Calculations on the (101) surface of TiCo5Al4 [P4/mmm] (8.4 Å film) with MACE-MPA-0 (machine-learned potential) yield a surface energy of 2.56 J/m².